InGaSe2 (R3m) by PET-OMAD-S (machine-learned potential) -> arithmetic mean of the Voigt and Reuss shear moduli 19.48 GPa, E_VRH 51.19 GPa, elastic stiffness coefficient c11 72.64 GPa, elastic stiffness coefficient c12 36.31 GPa, elastic stiffness coefficient c13 32.44 GPa, elastic stiffness coefficient c33 66.16 GPa
monoclinic Ga2TeSSe (Cc) by PET-OMat-S (machine-learned potential) -> arithmetic mean of the Voigt and Reuss shear moduli 14.37 GPa, E_VRH 35.67 GPa, maximum zone-centre phonon frequency ω_max of the modelled cell 326.1 1/cm, isotropic Poisson ratio (VRH) 0.241, speed of sound (longitudinal, polycrystalline) 3.179 km/s, transverse acoustic velocity vT in polycrystalline form 1.858 km/s
monoclinic Hg4SeTe3 (Pm) by PET-OMat-S (machine-learned potential) -> arithmetic mean of the Voigt and Reuss shear moduli 12.65 GPa, E_VRH 33.92 GPa, isotropic Poisson ratio (VRH) 0.340, speed of sound (longitudinal, polycrystalline) 2.652 km/s, transverse acoustic velocity vT in polycrystalline form 1.306 km/s, Debye temperature from elastic constants 133.0 K
trigonal Ga4Te3Se (P3m1) by MACE-MPA-0+D3(BJ) (machine-learned potential) -> arithmetic mean of the Voigt and Reuss shear moduli 19.32 GPa, E_VRH 48.20 GPa, elastic stiffness coefficient c11 73.72 GPa, elastic stiffness coefficient c12 24.22 GPa, elastic stiffness coefficient c13 14.28 GPa, elastic stiffness coefficient c33 44.80 GPa
CaAuN (P42/mmc) by PET-MAD-S 1.6 (machine-learned potential) -> arithmetic mean of the Voigt and Reuss shear moduli 44.94 GPa, E_VRH 116.0 GPa, elastic stiffness coefficient c11 269.1 GPa, elastic stiffness coefficient c12 68.18 GPa, elastic stiffness coefficient c13 31.06 GPa, elastic stiffness coefficient c33 113.8 GPa
tetragonal HfRu2Si2 (I4/mmm) by MACE-MPA-0 (machine-learned potential) -> arithmetic mean of the Voigt and Reuss shear moduli 67.39 GPa, E_VRH 181.8 GPa, elastic stiffness coefficient c11 302.4 GPa, elastic stiffness coefficient c12 146.8 GPa, elastic stiffness coefficient c13 146.2 GPa, elastic stiffness coefficient c33 325.9 GPa
tetragonal CuIn3As2S2 (P-4m2) by SevenNet-l3i5 (machine-learned potential) -> arithmetic mean of the Voigt and Reuss shear moduli 22.76 GPa, E_VRH 60.35 GPa, elastic stiffness coefficient c11 95.78 GPa, elastic stiffness coefficient c12 32.51 GPa, elastic stiffness coefficient c13 47.68 GPa, elastic stiffness coefficient c33 73.42 GPa
monoclinic CsRbNa2BrCl3 (Cm) by PET-MAD-S 1.6 (machine-learned potential) -> arithmetic mean of the Voigt and Reuss shear moduli 8.83 GPa, E_VRH 22.72 GPa, isotropic Poisson ratio (VRH) 0.286, speed of sound (longitudinal, polycrystalline) 3.176 km/s, transverse acoustic velocity vT in polycrystalline form 1.738 km/s, Debye temperature from elastic constants 181.8 K
tetragonal BeCd2S3 (I-4m2) by DFT-PBEsol -> arithmetic mean of the Voigt and Reuss shear moduli 24.59 GPa, E_VRH 66.10 GPa, elastic stiffness coefficient c11 105.8 GPa, elastic stiffness coefficient c12 37.80 GPa, elastic stiffness coefficient c13 61.78 GPa
Mg2CdZnO4 (P4mm) by MACE-MPA-0+D3(BJ) (machine-learned potential) -> arithmetic mean of the Voigt and Reuss shear moduli 54.55 GPa, E_VRH 145.3 GPa, elastic stiffness coefficient c11 274.5 GPa, elastic stiffness coefficient c12 94.56 GPa, elastic stiffness coefficient c13 125.5 GPa, elastic stiffness coefficient c33 136.9 GPa
In4AlAs4Sb (R3m) by DFT-PBEsol -> arithmetic mean of the Voigt and Reuss shear moduli 26.70 GPa, E_VRH 68.95 GPa, elastic stiffness coefficient c11 96.27 GPa, elastic stiffness coefficient c12 37.67 GPa, elastic stiffness coefficient c13 31.35 GPa, elastic stiffness coefficient c33 102.4 GPa
Ge2As2S5 (P-3m1) by DFT (LDA) -> arithmetic mean of the Voigt and Reuss shear moduli 38.04 GPa, E_VRH 92.00 GPa, elastic stiffness coefficient c11 139.0 GPa, elastic stiffness coefficient c12 38.20 GPa, elastic stiffness coefficient c13 27.31 GPa
tetragonal K3In2I5 (I4/mmm) by PET-OMat-S (machine-learned potential) -> arithmetic mean of the Voigt and Reuss shear moduli 5.63 GPa, E_VRH 14.44 GPa, elastic stiffness coefficient c11 18.42 GPa, elastic stiffness coefficient c12 11.70 GPa, elastic stiffness coefficient c13 3.15 GPa, elastic stiffness coefficient c33 26.93 GPa
monoclinic GaSeI (P21/m) by SevenNet-0+D3(BJ) (machine-learned potential) -> arithmetic mean of the Voigt and Reuss shear moduli 7.52 GPa, E_VRH 19.40 GPa, isotropic Poisson ratio (VRH) 0.290
orthorhombic CaRhAg (Imma) by MACE-MPA-0 (machine-learned potential) -> arithmetic mean of the Voigt and Reuss shear moduli 31.72 GPa, E_VRH 83.77 GPa, isotropic Poisson ratio (VRH) 0.321, speed of sound (longitudinal, polycrystalline) 4.167 km/s, transverse acoustic velocity vT in polycrystalline form 2.141 km/s, Debye temperature from elastic constants 262.7 K
La2CuGa (Pmm2) by PET-OMat-S (machine-learned potential) -> arithmetic mean of the Voigt and Reuss shear moduli 19.35 GPa, E_VRH 50.36 GPa, isotropic Poisson ratio (VRH) 0.301, speed of sound (longitudinal, polycrystalline) 3.151 km/s, transverse acoustic velocity vT in polycrystalline form 1.681 km/s, Debye temperature from elastic constants 191.4 K